{"compound": "(0 0 1)-oriented Chevrel-phase CuMo3S4 surface", "space_group": "P-1", "method": "RPBE", "DFT (RPBE) adsorption energy for H* [eV]": 0.36, "DFT (RPBE) adsorption energy for S* [eV]": 0.46, "hydrogen adsorption energy minus sulfur adsorption energy calculated with the RPBE functional [eV]": -0.10}